Calculated properties

Compound, Space group, System, Theory, Remark, Result
LiThNS, "R-3m, rhombohedral", constrained to the LiThNSe lattice, hybrid DFT (HSE06), -, calculated minimum direct energy gap 2.950 eV
BaLaCuSe3, "Cmcm, orthorhombic", -, hybrid DFT (HSE06), without LO-TO splitting, highest phonon wavenumber at q = 0 (without LO–TO splitting) 183 cm^-1
CuAuZnSiSe4, I-4, -, DFT (r2SCAN), -, electron band mass 0.09 m₀
Au2AgIn2Sn, "P-4m2, tetragonal", -2.25% (001) biaxial strain, HSE12s, -, D(E) averaged from about 0.2 eV below to about 0.2 eV above E_F 0.288 states/eV per atom; avg. in-plane stress (+ = tension) -1.332 GPa
BaZn, "R-3m, rhombohedral", -, DFT (LDA), doubtful: it includes the strain energy of another functional's geometry, energy relative to the CsCl-type phase -33.72 meV/atom
Al2Sn2Se3S, "Fmm2, orthorhombic", uniaxial strain ∥ [010]: -3%, PET-OMat-S (machine-learned potential), -, atomic volume 26.1 Å3/atom
Ti3TaNb2W3Al3, "Imm2, orthorhombic", +2% (001) biaxial strain, PET-OMat-S+D3(BJ) (machine-learned potential), -, E_strain 6.152 meV/atom; avg. in-plane stress (+ = tension) 3.231 GPa
In4AlBi2Sb3, "P1, triclinic", -, hybrid DFT (HSE06), doubtful: it includes the strain energy of another functional's geometry, energy relative to the composition-weighted average of In4AlSb5 and In4AlBi5 in their I-4 forms 2.631 meV/atom
Mn3Co, "P6_3/mmc, hexagonal", -, PBEsol+DMFT, -, largest paramagnetic-state d-shell local moment at long times 0.325 μB; largest instantaneous d-shell magnetic moment 2.045 μB; quasiparticle mass enhancement factor m*/m_b 1.469
Al4NP3, "Amm2, orthorhombic", -, HLE17, -, calculated electronic band gap 0.48 eV
SnGe3S8, "C2/m, monoclinic", constrained to the SnPt3S8 lattice, rVV10, without LO-TO splitting, highest phonon wavenumber at q = 0 (without LO–TO splitting) 342 cm^-1
Ga3Al2As4Sb, "Cm, monoclinic", -, PET-MAD-S 1.6 (machine-learned potential), -, E_f -0.44 eV/atom
MoV2, "I4_1/amd, tetragonal", -, DFT (r2SCAN), -, atomic volume 14.2 Å3/atom
PrMn2SiGe, "Cmcm, orthorhombic", -, DFT-PBEsol, "doubtful: the run may have ended in a false, metastable or unconverged electronic or spin state", unit-cell parameter a 5.547 Å; cell parameter along the c axis 5.543 Å; crystallographic density D_x 7.309 g/cm^3; ⟨d_NN⟩ 2.487 Å
Au2SbSn, "Pm, monoclinic", -, DFT-PBEsol, -, atomic volume 21.8 Å3/atom
Na2ZnSnSTe3, "Cm, monoclinic", -, PET-OMat-S (machine-learned potential), -, atomic volume 33.9 Å3/atom